DFT results

| Formula | Symmetry | Functional | Calculated E_g,dir − E_g (G0W0, no excitonic effects) [eV] |
|---|---|---|---|
| orthorhombic LaIrO3 | Pnma | G0W0@r²SCAN | 0.00 |